Calculated properties

Q: What does rev-vdW-DF2 give for WZrC2 (#187) (+2.4% (0001) biaxial strain)?
A: The near-Fermi-level density of states (DOS, window half-width ≈ 0.2 eV) is 0.656 states/eV per atom, the average band velocity magnitude at EF is 2.925 10⁵ m/s, the E_strain is 23.78 meV per atom and the mean biaxial stress (tension positive) is 12.88 GPa.